Computed values

Task: estimate the DFT (r2SCAN) result for tetragonal V₅CuCo₄ (#123) (remark: without LO-TO splitting).
Answer: top zone-centre optical mode 305 1/cm

Task: estimate the PET-OMat-S (machine-learned potential) result for hexagonal LuFeSi (#189) (remark: without LO-TO splitting).
Answer: top zone-centre optical mode 342 1/cm

Task: estimate the MEAM (force field) result for Cr2Fe (Cmcm) (remark: without LO-TO splitting).
Answer: top zone-centre optical mode 276 1/cm

Task: estimate the DFT-PBEsol result for orthorhombic ScGeNO₂ (#74) (remark: without LO-TO splitting).
Answer: top zone-centre optical mode 747 1/cm

Q: What does PET-OMAD-S (machine-learned potential) give for hexagonal Sc₃Pd₂Ga₄ (#174) (remark: without LO-TO splitting)?
A: The top zone-centre optical mode is 270 1/cm.

Q: What does DFT-PBEsol give for hexagonal Li3Sb (P63/mmc) (+2.4% biaxial strain in the (0001) plane) (remark: without LO-TO splitting)?
A: The top zone-centre optical mode is 424 1/cm.

Task: estimate the SOGGA result for tetragonal CuNb₂Sb₃ (#115) (remark: without LO-TO splitting).
Answer: top zone-centre optical mode 234 1/cm

Task: estimate the SevenNet-l3i5 (machine-learned potential) result for rhombohedral Co₂Ru₂Ni₃ (#160) (remark: without LO-TO splitting).
Answer: top zone-centre optical mode 352 1/cm

Q: What does MACE-MPA-0 (machine-learned potential) give for monoclinic ordered Sc₂S₀.₅Te₂.₅ (#12) (remark: without LO-TO splitting)?
A: The top zone-centre optical mode is 258 1/cm.

Task: estimate the MACE-MPA-0 (machine-learned potential) result for Ga6NP4As (P3m1) (remark: without LO-TO splitting).
Answer: top zone-centre optical mode 507 1/cm

Task: estimate the hybrid DFT (HSE06) result for TiW2Ga3 (Cmmm) (remark: without LO-TO splitting).
Answer: top zone-centre optical mode 301 1/cm

Task: estimate the SevenNet-0 (machine-learned potential) result for orthorhombic Hf₆MoCo₅ (#71) (remark: without LO-TO splitting).
Answer: top zone-centre optical mode 153 1/cm

Q: What does PET-OMAD-S (machine-learned potential) give for monoclinic KHSe (#9) (remark: without LO-TO splitting)?
A: The top zone-centre optical mode is 2289 1/cm.

Q: What does DFT-PBEsol give for TaO2 (I41/a) (+3% shear strain between [110] and [001]) (remark: without LO-TO splitting)?
A: The top zone-centre optical mode is 768 1/cm.

Task: estimate the CHGNet 0.3.0 (machine-learned potential) result for trigonal MgHg₂F₆ (#162) (remark: without LO-TO splitting).
Answer: top zone-centre optical mode 414 1/cm

Task: estimate the DFT-PBEsol result for tetragonal Hf₂GeSiO₈ (#115) ((001) biaxial strain, ε∥ = +1.5%, ε⊥ = 0) (remark: without LO-TO splitting).
Answer: top zone-centre optical mode 814 1/cm

Q: What does DFT-PBEsol give for K4Co7O16 (P21) (remark: without LO-TO splitting)?
A: The top zone-centre optical mode is 670 1/cm.

Task: estimate the MACE-MPA-0 (machine-learned potential) result for CoPd4Ga5 (P4/mmm) (remark: without LO-TO splitting).
Answer: top zone-centre optical mode 191 1/cm

Q: What does PBEsol+D3(BJ) give for rhombohedral CS₁₄ (#166) (at a pressure of 6 GPa) (remark: without LO-TO splitting)?
A: The top zone-centre optical mode is 1520 1/cm.

Q: What does rVV10 give for monoclinic C₆H₇NTe₃ (#11) (remark: without LO-TO splitting)?
A: The top zone-centre optical mode is 3086 1/cm.

Q: What does rVV10 give for triclinic C₆H₄F₄Br₂Bi₂ (#2) (remark: without LO-TO splitting)?
A: The top zone-centre optical mode is 3011 1/cm.

Task: estimate the PET-OMat-S (machine-learned potential) result for monoclinic Ag₈SbP₂ (#12) (remark: without LO-TO splitting).
Answer: top zone-centre optical mode 287 1/cm

Task: estimate the SG4 result for tetragonal Sc₂CoIn₈ (#123) (remark: without LO-TO splitting).
Answer: top zone-centre optical mode 217 1/cm

Q: What does SevenNet-0 (machine-learned potential) give for rhombohedral BaPdLiGa (#160) (remark: without LO-TO splitting)?
A: The top zone-centre optical mode is 321 1/cm.